Simulation summary

Compound; Symmetry; Theory; Remark; Formation energy [eV per atom]
orthorhombic Ga6 Hf1 Ho2 V2; Pmmn, #59; DFT-PBE; -; -0.41
monoclinic Al1 N2 P1; C2/m, #12; DFT (LDA); -; -0.83
FeAuNi2; Pmma; DFT-PBEsol; -; 0.05
tetragonal Au1 Li1; I41/amd, #141; SCAN; doubtful: it includes the strain energy of another functional's geometry; -0.59